At the rev-vdW-DF2 level, the reaction Mo(CH2CHCH2)Cp(CO)2* → Mo(CH2CHCH2)Cp(CO)* + CO* on Mo(321) precovered with 1.8 (Cp) per nm² (1.67 nm² cell) (remark: this method missed its lab check on clean surfaces' barriers; the clean surface was searched harder than the layer) shows an energy of the transition state less that on the clean surface, both relative to the gas of 0.52 eV.